First-principles data

## gas-phase reaction GeBr4 + HF → GeFBr3 + HBr
transition-state theory on PBE0-D3(BJ) results
remark: not checked against measurements; the barrier from the reactants' complex may be much higher
log10(k_obs/s⁻¹) under pseudo-first-order conditions, 100 Pa co-reactant, 200 °C: -9.3
log10(k_obs/s⁻¹) under pseudo-first-order conditions, 100 Pa co-reactant, 300 °C: -7.1
log10(k_obs/s⁻¹) under pseudo-first-order conditions, 100 Pa co-reactant, 400 °C: -5.5